When an O atom (bonded to 1 Ga and 3 Zn; 3.07 Å from the defect) at interstitial H (charge -1; as a hydroxyl; nearest metals Ga at 2.6 Å, Ga at 2.6 Å, Zn at 3.1 Å, Zn at 3.1 Å and Zn at 3.2 Å) in amorphous InGaZnO4 generated with a cooling rate of 3 K/ps is calculated with DFT-r2SCAN (remark: not checked against measurements; a learned potential made the glass; metals trap two of the electrons, and in HSE06 such forms are almost never as stable as charge +1; includes a lasting rearrangement of the glass; without the cell's charged background, about 0.2 eV higher per unit of positive charge; with the core hole its sign may differ), the initial-state O 1s binding-energy shift (relative to its element's mean in the defect-free film) is 0.36 eV and the initial-state O 1s binding-energy shift (relative to the same atom without the defect) is 0.00 eV. We ran HSE06-D3(BJ)//r2SCAN+rVV10 on the reaction O-H* + Si2Cl6 → O-SiCl3* + SiHCl3 (first ligand exchange; SiCl3 = trichlorosilyl) on α-cristobalite SiO2(101) with 4.9 single silanols per nm² (1.63 nm² cell) (remark: r2SCAN+rVV10 missed its lab check on barriers; a higher saddle may lie on the way) and found that its activation barrier (from the adsorbed state) is 1.51 eV, its transition-state energy (relative to the separated reactants) is 0.82 eV, its reverse barrier (from the adsorbed products) is 2.55 eV and its overall barrier (largest rise from any state to a later one, desorption included) is 1.51 eV.